First-principles data

Task: estimate the r²SCAN result for Ga5 N3 S2 Se1 (space group Pmm2, #25).
Answer: volume 15.5 Å³/atom

Q: What does HSE06 give for Ga1 Ge1 Mn4 (space group Cmcm, #63)?
A: The net magnetic moment is 2.65 μB/atom.

Q: What does rVV10 give for SnGeBi4Te8 (space group P2/m)?
A: The mean electron effective mass is 0.12 m_e.

Q: What does HSE06 give for Ba2 Mg1 Sr1 (space group P4mm, #99) (remark: doubtful: it includes the strain energy of another functional's geometry)?
A: The formation energy is -0.01 eV/atom.

Task: estimate the HSE06+D3 result for an isolated sheet of In₂S₃ (indium sulphide) (space group Cm, #8) (1 layer).
Answer: mean distance to the nearest neighbour 2.494 Å, height between the outermost atoms 6.056 Å, lattice constant a 3.781 Å and lattice constant b 6.688 Å

Q: What does PBEsol+DMFT give for a neutral missing Ti atom in Al1 Fe1 Ni1 Ti1 (space group F4̄3m, #216) (32-atom cell)?
A: The largest lasting moment of a d shell in the paramagnet is 0.984 μB and the largest instantaneous moment of a d shell is 1.953 μB.

Q: What does PBEsol give for P incorporated on the O sublattice (next to 1 Ti) in K₂Ti₂O₅ (potassium dititanate) (space group C2/m, #12) (1 in 20)?
A: The net spin moment of the cell is 1 μB and the largest spin moment on one atom is 0.426 μB.

Task: estimate the r²SCAN result for MgBe2P2 (space group P-3m1).
Answer: volume 14.3 Å³/atom

Q: What does TASK give for Au incorporated on the Hg sublattice in Cd2 Hg1 Mg3 S6 (space group P3m1, #156) (1 in 4) (remark: doubtful: the moment doesn't fit the electron count, so bands are partly filled on this k-mesh)?
A: The net spin moment of the cell is 0.556 μB and the largest spin moment on one atom is 0.158 μB.

Q: What does r²SCAN give for Se substituting for As in Ca3AsClBr2 (space group P4/mmm) (1 in 4)?
A: The lattice constant a is 5.815 Å, the lattice constant c is 5.925 Å, the mean distance from the doped site to its 6 nearest neighbours is 2.989 Å and the change in volume per atom is -0.697 %.

Task: estimate the r²SCAN result for Ag5 Hg4 (space group I4/mmm, #139).
Answer: volume 19.6 Å³/atom

Task: estimate the BLYP result for Au2 Pd8 Te1 (space group C2/m, #12) (remark: doubtful: it includes the strain energy of another functional's geometry).
Answer: formation energy 0.00 eV/atom

Task: estimate the MGGAC result for B substituting for Si in CaHfSiO5 (space group C2/c) (1 in 4).
Answer: net spin moment of the cell 1.001 μB and largest spin moment on one atom 0.669 μB

Task: estimate the PET-OMat-S (machine-learned potential) result for a neutral C antisite on the Si site (site 2 of 2) in C4 Mo1 Si2 Ti1 (space group P3m1, #156) (32-atom cell, from the pure elements).
Answer: formation energy 3.85 eV

Q: What does r²SCAN give for a neutral Sb antisite on the Bi site in Au2 Bi1 Rb4 Sb1 (space group Amm2, #38) (32-atom cell)?
A: The mean outward shift of the defect site's first shell of neighbours is -0.063 Å and the largest shift of a host atom is 0.065 Å.

Task: estimate the r²SCAN result for Ga5 Ir1 U1 (space group P4/mmm, #123).
Answer: density of states within about 0.4 eV of the Fermi level 0.653 states/eV per atom

Q: What does PBEsol give for Sb incorporated on the S sublattice (site 2 of 3) in S3 Se2 Te1 Zn6 (space group Cm, #8) (1 in 9) (remark: doubtful)?
A: The net spin moment of the cell is 0.292 μB and the largest spin moment on one atom is 0.059 μB.

Q: What does r²SCAN give for the (110) surface of MgFeIr2 (space group Fm-3m) (6.4 Å film)?
A: The net magnetic moment is 1.03 μB/atom.

Task: estimate the GFN1-xTB (tight binding) result for Pt3TeS2Se3 (space group P3m1).
Answer: density of states within about 0.4 eV of the Fermi level 0.311 states/eV per atom

Task: estimate the OFR2 result for Bi incorporated on the Te sublattice in Cd1 Cu2 Ge1 Te4 (space group I4̄2m, #121) (1 in 16) (remark: doubtful: it includes the strain energy of another functional's geometry).
Answer: substitution energy 1.06 eV

Task: estimate the AM05 result for Na incorporated on the Ba sublattice in trigonal barium silicide (space group P3̄m1, #164) (5.56% Na).
Answer: density of states within about 0.4 eV of the Fermi level 0.325 states/eV per atom

Task: estimate the r²SCAN result for Fe1 S4 V2 (space group Pm, #6).
Answer: density 4.178 g/cm³, mean distance to the nearest neighbour 2.258 Å, lattice constant a 8.765 Å, lattice constant b 3.237 Å, lattice constant c 9.103 Å and β of the conventional cell 118.3 °

Task: estimate the r²SCAN+D3(BJ) result for an isolated sheet of Mo3 S5 Te1 (remark: doubtful).
Answer: electron affinity 3.80 eV

Q: What does LDA give for a (110) slab of Co1 Ga1 Li1 Ta1 (space group F4̄3m, #216) (10.3 Å film)?
A: The computed band gap is 0.00 eV.

Task: estimate the PBEsol+DMFT result for Br incorporated on the S sublattice (6-fold site) in Nb3 S4 (space group P6₃/m, #176) (6.25% Br).
Answer: largest lasting moment of a d shell in the paramagnet 0.095 μB and largest instantaneous moment of a d shell 1.659 μB

Q: What does HISS+SOC give for the (010) surface of fergusonite LuNbO4 (space group C2/c) (5.4 Å film)?
A: The ionization energy is 8.93 eV.

Q: What does r²SCAN give for a (100) slab of Ag13 In2 (space group P1̄, #2) (9.9 Å film)?
A: The work function is 4.19 eV.

Q: What does r²SCAN give for Cu1 Ga1 Mn1 (space group P6₃/mmc, #194)?
A: The density of states within about 0.4 eV of the Fermi level is 0.470 states/eV per atom, the spin polarisation near the Fermi level is -39.58 % and the largest spin moment on one atom is 3.415 μB.

Task: estimate the SOGGA result for N substituting for O in MgCdZn2O4 (space group I-4) (1 in 16) (remark: doubtful: it includes the strain energy of another functional's geometry).
Answer: substitution energy 4.73 eV

Q: What does PBEsol give for In substituting for Sn in SnGe3 (space group I-42d) (1 in 8)?
A: The substitution energy is 0.35 eV.

Task: estimate the r²SCAN result for Nb1 Se4 Y1 (space group I4₁/a, #88).
Answer: formation energy -1.22 eV/atom

Task: estimate the r²SCAN+D3(BJ) result for a sheet of GeGaSbSe (space group P3m1) (2 layers).
Answer: mean electron effective mass 0.16 m_e